Compound, Space group, Theory, Remark, Formation energy [eV/atom]
PtCuAl4, I422, DFT-PBE, doubtful: it includes the strain energy of another functional's geometry, -0.4